Simulation summary

DFT (LDA) run on LiAuC2 (space group P-6m2), (11-20) surface, 9.4 Å film (remark: doubtful: it includes the strain energy of another functional's geometry) finished: surface energy σ = 0.42 J/m²